First-principles data

Q: What does SevenNet-l3i5+D3(BJ) (machine-learned potential) give for H₃IO [R3m] (remark: doubtful: it relaxed to a cell whose proportions differ from the given one's by over 8%)?
A: The volume is 16.5 Å³/atom.

Q: What does r2SCAN meta-GGA give for Ba₂CaS₄Sr [Cmmm]?
A: The calculated bandgap energy is 2.64 eV.

Task: estimate the PET-OMat-S (machine-learned potential) result for WMo2Ni [I4/mmm].
Answer: frequency of the lowest Γ-point optical mode (negative values denote imaginary frequencies) 136.2 cm⁻¹

Task: estimate the HSE06 hybrid DFT result for Ag2CdGeS2TeSe [P1].
Answer: highest Gamma-point phonon wavenumber of the calculated cell 365.5 cm⁻¹ and enthalpy of mixing ΔH_mix from the C2 end members Ag₂CdGeS₂Te₂ and Ag₂CdGeS₂Se₂ 3.674 meV atom⁻¹